1. vacant O site near the interface of Al-doped HfO2/SiO2 on Si(001), 0.2 Å into the amorphous HfO2 from interface 3, the second interface of SiO2 with HfO2, total charge +1, reaction: H in the O vacancy → the vacancy + H on a nearby anion: r²SCAN + harmonic transition-state theory (remark: one path at one site in one model; an end point may not be fully relaxed; the products have a lower arrangement; only H's modes are counted; no tunnelling; not checked against measurements) H/D KIE for the reverse step at 125 °C 4.3, H/D KIE for the reverse step at 400 °C 2.6
2. an S vacancy near the interface of amorphous HfO2 on monolayer WS2, 1.5 Å into the monolayer WS2 from interface 2, total charge +1, reaction: H in the S vacancy → the vacancy + H on a nearby anion: r²SCAN+rVV10 + harmonic transition-state theory (remark: one path at one site in one model; the products have a lower arrangement; only H's modes are counted; no tunnelling; not checked against measurements) H/D KIE for the reverse step at 125 °C 2.9, H/D KIE for the reverse step at 400 °C 2.1
3. C DB (C3≡C•, central C on a top-layer Si site) near the SiO2/4H-SiC interface (polar faces, model 4), 0.9 Å into the 4H-SiC from interface 1, the Si face, (0001), of 4H-SiC against SiO2, total charge 0, reaction: C-Cl + H2O → C-OH + HCl: r²SCAN + harmonic transition-state theory (remark: one path at one site in one model; an end point may not be fully relaxed; only H's modes are counted, with one too many at the saddle; no tunnelling; not checked against measurements) H/D KIE for the reverse step at 125 °C 0.6, H/D KIE for the reverse step at 400 °C 0.7
4. O vacancy in the vicinity of the a-SiO2/a-Al2O3 interface, 2.1 Å into the amorphous Al2O3 from interface 1, total charge +2, reaction: H in the O vacancy + H on a nearby anion → the vacancy + H2: r²SCAN + harmonic transition-state theory (remark: one path at one site in one model; an end point may not be fully relaxed; may include a change elsewhere in the stack; only H's modes are counted; no tunnelling; not checked against measurements) H/D KIE for the reverse step at 125 °C 2.1, H/D KIE for the reverse step at 400 °C 2.0
5. an O vacancy near the interface of GeO2 on Ge(001), 1.9 Å into the amorphous GeO2 from interface 1, total charge 0, reaction: Ge-Ge + HF → Ge-F + H-Ge: r²SCAN + harmonic transition-state theory (remark: one path at one site in one model; an end point may not be fully relaxed; the products have a lower arrangement; only H's modes are counted; no tunnelling; not checked against measurements) H/D KIE for the reverse step at 125 °C 2.6, H/D KIE for the reverse step at 400 °C 1.9